Computed values

Within r2SCAN meta-GGA, substitutional molybdenum (Mo_Al) near the interface in an amorphous Al₂O₃-on-InGa₃Zn₂O₈ stack, both layers amorphous (a-InGa₃Zn₂O₈ side, 0.0 Å from interface 1, site with 5 O nearest neighbors) (remark: one site in one model; shallow levels aren't counted) is found to have a q(EF = E_VBM), a-InGa₃Zn₂O₈ of 3 e and a stable charge state with the Fermi level at the conduction band minimum of a-InGa₃Zn₂O₈ of 2 e. Within HSE06 hybrid DFT, substitutional gallium (Ga_Hf) near the interface in an amorphous HfO₂-on-InGa₃Zn₂O₈ stack, both layers amorphous (a-HfO₂ side, 1.5 Å from interface 2, site with 6 O nearest neighbors) (remark: one site in one model; shallow levels aren't counted) is found to have a q(EF = E_VBM), a-InGa₃Zn₂O₈ of 1 e and a stable charge state with the Fermi level at the conduction band minimum of a-InGa₃Zn₂O₈ of -1 e.